We ran r2SCAN+rVV10 on H2 on the clean wurtzite ZnO(10-10) surface (coverage 0.75 per nm², intact) and found that its shortest adsorbate–surface H–Zn distance is 2.16 angstrom and its largest H-H bond length change, adsorbed minus free molecule is 0.019 angstrom.